Simulation summary

crystal	symmetry	system	functional	remark	result
tetragonal Ba2MgS2I2	I4/mmm, #139	Cl(I) center, 1 in 18	r²SCAN	-	lattice constant a 5.007 Å; lattice constant c 17.89 Å; mean distance from the doped site to its nearest neighbour 2.574 Å; change in volume per atom -0.392 %
monoclinic Pb2CdO2I2	C2/m, #12	-	r²SCAN+rVV10	doubtful	mean electron mass 0.44 electron masses
trigonal Hf5TiC2N4	P-3m1, #164	neutral V(Hf) center (site 3 of 3), 36-atom cell	r²SCAN	-	mean outward shift of the defect site's first shell of neighbours 0.071 Å; largest shift of a host atom 0.072 Å
rhombohedral Y8P3Se4S	R-3m, #166	neutral P(i) center, 32-atom cell	HSE12s	-	density of states within about 0.4 eV of the Fermi level 0.233 states/eV per atom
tetragonal intermetallic Ta5Nb4Pd	P4/mmm, #123	-	PBEsol	-	bulk modulus 200 GPa
tetragonal intermetallic WMn2Ga	P4/mmm, #123	-	PBEsol	-	lowest optical phonon at the zone centre (negative if imaginary) 117.5 cm⁻¹
Ta5W4Zn	-	(101) film, about 13 Å thick ({510} on the underlying cubic axes), with Nb for the outermost Ta	HSE06	-	density of states within about 0.2 eV of the Fermi level 0.529 states/eV per atom
monoclinic In3Al2N3P2(010)	Cm, #8	5.4 Å film	r²SCAN	-	surface energy 1.07 J/m²